MgPbCdO2ICl (Cm) by r²SCAN → mean distance from the Mg site to its 3 nearest neighbours 2.038 Å
MgBaH$_{2}$O$_{2}$At$_{2}$ (Cm) by HSE → mean distance from the Mg site to its 3 nearest neighbours 2.133 Å